Hf2N (dihafnium nitride) (space group Pnnm)
functional: GGA-PBEsol
calculated density: 13.66 g cm⁻³
average nearest-neighbor distance: 2.221 Å
a: 5.168 Å
lattice constant b: 5.435 Å
lattice parameter c: 3.213 Å
mean Hf-site bond distance (CN = 3): 2.226 Å

HfGaSe (space group P4/nmm)
functional: r²SCAN
formation energy: -0.96 eV atom⁻¹

Cd4Hg2S4TeSe (space group P1)
functional: Stillinger-Weber (force field)
mean atomic volume: 26.7 A^3/atom

CaLa2Ga (space group P4mm)
functional: r²SCAN
formation energy: -0.26 eV atom⁻¹

BaCaBeSb2 (space group Cmc2_1), (100) in-plane biaxial strain of +1.6%, no out-of-plane cell relaxation
functional: r²SCAN+D3(BJ)-ATM+SOC
computed minimum direct energy gap: 0.614 eV

Ta3TiV2C6 (space group P4mm)
functional: HSE
formation energy: -0.70 eV atom⁻¹

Hf2TaMo3 (space group Cmm2)
functional: r²SCAN+SOC
electronic density of states near the Fermi level (within about 0.2 eV): 1.004 states/eV per atom

CuInO2 (space group Pna21)
functional: B1WC
computed minimum direct energy gap: 1.074 eV